- Mg4CdHgTe6 (space group P1, No. 1): r2SCAN harmonic mean of the directional hole effective masses 0.365 m_e
- HfRh2P2 (space group P-3m1, No. 164): LDA density of states within about 0.2 eV of the Fermi energy 0.496 states/eV per atom
- Gd2Rh3Al (space group R-3m, No. 166), at 2.5 GPa: PBEsol density of states within about 0.2 eV of the Fermi energy 0.454 states/eV per atom, spin polarization near E_F -0.94 %, highest spin moment of any atom 6.806 μB
- Hg3ZnSe2Te2 (space group R3m, No. 160): PET-OMat-S (machine-learned potential) ΔH_f -0.24 eV per atom
- Ti4FeC2N3 (space group R3m, No. 160): PET-OMat-S (machine-learned potential) average volume per atom 9.4 Å3/atom
- SeO2 (space group Aea2, No. 41): r2SCAN+D3(BJ) theoretical minimum direct energy gap 2.276 eV
- Ca2TiS2Se2 (space group I4/mmm): PET-OMat-S (machine-learned potential) elastic constant C44 18.95 GPa, isotropic Poisson ratio (VRH) 0.318, isotropic aggregate V_P 5.143 km/s, isotropic aggregate V_S 2.657 km/s, Θ_D (elastic) 309.1 K
- ZnTiBr6 (space group Fm-3m, No. 225): PBEsol average electron effective mass 0.36 m_e
- Pb2SnS2Te (space group P3m1): r2SCAN ΔH_f -0.51 eV per atom
- Mg2NiGaO6 (space group R3, No. 146): PBEsol highest spin moment of any atom 0.259 μB
- CS14 (space group R-3m, No. 166): r2SCAN+rVV10 average electron effective mass 0.67 m_e
- C4Cl3CoO4Ge (space group R3), at 1.5 GPa: rev-vdW-DF2 (remark: doubtful) harmonic mean of the directional hole effective masses 6.251 m_e